* InAs, (110) film, about 9 Å thick, with Sb for the outermost As: LAK EA 3.62 eV
* ScAgS₂ (space group R3m), (11-20) surface, 7.4 Å film: PBEsol EA 4.04 eV